First-principles data

| compound | symmetry | system | method | remark | result | lab value |
|---|---|---|---|---|---|---|
| Ge<sub>2</sub>Si | P3m1 | - | DFT-r2SCAN | - | cell parameter a 3.952 Å; unit-cell edge length c 19.36 Å | - |
| BiSbTe3 | - | Mg substituting for Sb (5-fold site) in a sheet, 1 in 6 | DFT-PBEsol | - | cell parameter a 4.248 Å; b-axis lattice constant 23.69 Å; geometric thickness (center to center of the outermost atoms) 3.895 Å; avg. dopant–NN distance (5 neighbors) 2.944 Å; relative change in area per atom -1.542 % | - |
| CIn<sub>2</sub>S | P3m1 | Si<sub>In</sub> defect (4-fold site), at a (0001) biaxial strain of +1% (ordered structure's axes), site fraction 1/18 | DFT-PBE | doubtful: it includes the strain energy of another functional's geometry | energy of substitution 0.58 eV | - |
| NiPtTe<sub>2</sub> | P-3m1 | Te<sub>Pt</sub><sup>0</sup> defect, 36-atom cell, chemical potentials of the pure elements | DFT-PBEsol | doubtful: it includes the strain energy of another functional's geometry | formation enthalpy 1.98 eV | - |
| Al<sub>2</sub>Ga<sub>2</sub>GeO<sub>8</sub> | C2/m | v<sub>O</sub><sup>0</sup> defect (next to 1 Al and 2 Ga), calculated in a cell of 39 atoms | DFT-r2SCAN | - | average outward displacement of the defect's nearest neighbors -0.082 Å; largest atomic shift in the host crystal 0.244 Å | - |
| Sc3AlN4 | P21/m | (010) surface, 4.6 Å film | DFT-PBEsol | - | conduction band minimum below the vacuum level 2.45 eV | - |
| In3Ga2AlP6 | C2 | (100) surface, 6.0 Å film | DFT-PBE | doubtful: it includes the strain energy of another functional's geometry | surface energy σ 0.71 J/m2 | - |
| AlInGa2S6 | R3 | neutral S vacancy (site 2 of 2), 30-atom cell | HSE06@PBE | - | computed widest band gap in the vicinity of the Fermi level 1.773 eV; computed energy separation between the highest filled and lowest empty states 1.773 eV | - |
| InIr<sub>3</sub> | Pm-3m | Zn<sub>In</sub> defect, 1/8 substitution | DFT-r2SCAN | - | cell parameter a 3.947 Å; avg. dopant–NN distance (12 neighbors) 2.737 Å; per-atom volume change ΔV/V<sub>0</sub> -1.031 % | - |
| NbS<sub>2</sub>Se<sub>2</sub>W | P-6m2 | - | optB88-vdW | - | electronic DOS in a window of about ±0.4 eV centered on the Fermi energy 0.393 states/eV per atom | - |
| Cl<sub>2</sub>ILi<sub>3</sub> | I4/mmm | (100) surface plane, 3.9 Å thick film | LAK | doubtful: it includes the strain energy of another functional's geometry | surface energy σ 0.16 J/m2 | - |
| PdSi | P2<sub>1</sub>3 | - | DFT-PBEsol | - | computed energy gap 0.00 eV | PdSi (B31, Pnma): band gap 0 eV (a metal, no gap) |